## clean Co(0001) single-crystal surface, ordered monolayer of the thiol C11H24S (R-SH → RS* + ½ H2, R = undecyl), areal density 4.76 nm⁻², 1-molecule supercell
optB88-vdW on rev-vdW-DF2 geometries results
remark: not checked against measurements; uncertain by about 0.2 μB
spin moment change Δm$_s$ of the FM slab on coating: -0.7 μB per molecule